| Formula | System | Theory | Real part of the complex refractive index at 589 nm | 589 nm birefringence |
|---|---|---|---|---|
| chalcopyrite MgSnAs2 | gap: G0W0, wavelength: 589, thickness: 500 | an independent-particle absorption spectrum (r2SCAN+rVV10, shifted to G0W0's gap) | 3.58 | 0.067 |